First-principles data

- monoclinic Cd$_4$SnSiO$_8$ [#10]: SevenNet-0 (machine-learned potential) (remark: doubtful: the cell and its end members may not have kept one structure) excess enthalpy over a mechanical mixture of Pbam Cd$_2$SnO$_4$ and Pbam Cd$_2$SiO$_4$ 20.66 meV per atom